Calculated properties

We ran HSE06 on SiGe (F-43m, no. 216) and found that its calculated band gap with spin-orbit coupling is 1.03 eV. Experimentally, Si0.5Ge0.5 (alloy, amorphous) has an optical gap of 1.43 eV (film, hydrogenated a-Si,Ge:H, about 50 at.% Ge, magnetron sputtered, Tauc plot).

We ran r2SCAN with HSE06 band edges on a largely disordered Mg3Re electrode on amorphous HfO2, with 4.5 O/nm² at the interface (remark: a learned potential made the glass; doubtful) and found that its hole barrier is 4.503 eV.

When WSeTe/PtSeTe bilayer is calculated with r2SCAN+rVV10 with HSE06 band edges (remark: this method failed a lab check: barrier for holes), the hole barrier from the lower sheet into the upper is -0.070 eV.

We ran r2SCAN+rVV10 with HSE06 band edges on ThRh3(100) deposited on Ca4Sb2O(001) (remark: this method failed a lab check: a barrier's change between two metals on one substrate) and found that its electron barrier is 0.29 eV and its hole barrier is 1.08 eV.

We ran r2SCAN+rVV10 on Al(111) on BAs(110) (zinc blende structure) and found that its spacing is 2.09 Å.

When Ta2B on top of β-Ga2O3(-201) is calculated with r²SCAN, the interface energy is -0.16 J/m².

We ran r2SCAN+rVV10 with HSE06 band edges on Re(0001) on Pb-ended PbTiO3(100) (tetragonal perovskite structure) and found that its electron barrier is 0.82 eV.

When an Au3Nb electrode on amorphous HfO2 is calculated with r²SCAN (remark: a learned potential made the glass; this method failed a lab check: effective work function on HfO₂), the effective work function is 4.598 eV.

When CoPt(001) deposited on ThOTe(001) is calculated with r2SCAN+rVV10 with HSE06 band edges (remark: this method failed a lab check: a barrier's change between two metals on one substrate), the electron barrier is -0.12 eV and the hole barrier is 0.66 eV.

We ran r2SCAN+rVV10 with HSE06 band edges on YRh2(110) deposited on Na2PtO2(011) (remark: this method failed a lab check: a barrier's change between two metals on one substrate) and found that its electron barrier is 1.36 eV and its hole barrier is 1.82 eV.

When Nb4AlC3(0001)/CdCN2(01-12) is calculated with r2SCAN+rVV10, the shortest distance across is 2.19 Å and the interface dipole is 0.99 eV.

We ran r²SCAN on IrO2 on top of 3C-SiC(110) and found that its interface energy is -4.56 J/m².

When CaBi2 on AlGaN2(10-10) is calculated with r²SCAN, the interface energy is 0.50 J/m².

We ran r2SCAN+rVV10 with HSE06 band edges on P2/c ScNbO4(110) on R3m GeTe(11-20) and found that its valence offset (film less substrate) is -4.00 eV and its conduction offset (film less substrate) is 0.43 eV.

When WSSe/W0.5Mo0.5S2 bilayer is calculated with HSE06 with r2SCAN's spin-orbit shift, the calculated lower sheet's gap is 2.051 eV and the calculated upper sheet's gap is 1.904 eV.

When Co2B(101)/hexagonal BN(0001) is calculated with r2SCAN+rVV10 (remark: this method failed a lab check: work of separation), the work of separation is 0.52 J/m².